First-principles data

| Crystal | Symmetry | System | Theory | Remark | Result |
|---|---|---|---|---|---|
| Ti-Ni-Ga compound Ti$_5$NiGa$_4$ | P4/mmm | - | r²SCAN-L | doubtful: it includes the strain energy of another functional's geometry | formation energy -0.4 eV per atom |
| VAlO$_3$ (vanadium aluminum oxide) | P2$_1$/m | (100) facet, d$_{slab}$ = 14.7 Å | HSE06 | not the ground state | computed band gap 2.6 eV |